Simulation summary

According to optB88-vdW, Rb2NaRhBr6 (space group P-3m1, no. 164) has a mean electron effective mass of 0.96 m_e.